Simulation summary

LT-TiPtGe(110), 10.4 Å film / LDA (remark: doubtful: the gap is so narrow that the bands may be crossed or inverted) / theoretical energy gap 0.1 eV
InGaPAs [Pmm2] / GGA-PBEsol / theoretical energy gap 0.3 eV
Si2GeO6 [#21] / GGA-PBEsol / theoretical energy gap 4.4 eV
YSc4Al3N8 [Pm] / HSE / theoretical energy gap 1.5 eV
wurtzite zinc selenide(10-10), 3.5 Å film / HSE06@PBE / theoretical energy gap 3.3 eV; vs experiment: bulk ZnSe (wurtzite, P63mc): band gap 2.8 eV
NaBiO2(001) [#15], 9.6 Å film / HSE06@PBE / theoretical energy gap 3.0 eV
AlIr(11-20) [#166], 8.4 Å film / GGA-PBE / theoretical energy gap 0.0 eV
Cr2CO [P-6m2] / AM05 (remark: doubtful) / theoretical energy gap 0.0 eV
BiVN2F2 [Cmmm], (010) surface, 15.1 Å film / LDA / theoretical energy gap 0.0 eV
ordered Hg0.5Zn0.5S0.5Se0.5 [#156] / HSEsol / theoretical energy gap 0.7 eV
cubic gallium nitride / LDA / theoretical energy gap 1.8 eV; vs experiment: band gap 3.23 eV (zincblende, 298 K)
CaBr2 (calcium bromide), (001) thin film, about 11 Å thick / HSE / theoretical energy gap 5.2 eV